[RPBE//rev-vdW-DF2] Rh(100) carrying a 1,3-cyclohexadiene adlayer, 1.16 nm² cell, chd: 1,3-cyclohexadiene (remark: not checked against measurements): coverage-averaged adsorption energy at 0.9/nm², per adsorbate, negative when stable = -1.02 eV, coverage-averaged adsorption energy at 1.7/nm², per adsorbate, negative when stable = -0.86 eV, coverage-averaged adsorption energy at 3.4/nm², per adsorbate, negative when stable = -0.02 eV